DFT results

Rb$_{2}$CdGeSe$_{4}$ [I-4, No. 82], constrained to the K$_{2}$CdGeSe$_{4}$ lattice
functional: r²SCAN
onset of strong absorption (10 per μm): 2.751 eV
reflectance at 589 nm: 19.94 %
refractive index at 589 nm: 2.614
extinction coefficient at 589 nm: 0.021
refractive index at 193 nm: 1.920
extinction coefficient at 193 nm: 1.357

Na2LiSbSe4 [I-4], on the lattice of Na2LiPSe4
functional: TASK
onset of strong absorption (10 per μm): 2.916 eV
reflectance at 589 nm: 17.20 %
refractive index at 589 nm: 2.417
extinction coefficient at 589 nm: 0.003
refractive index at 193 nm: 1.806
extinction coefficient at 193 nm: 1.732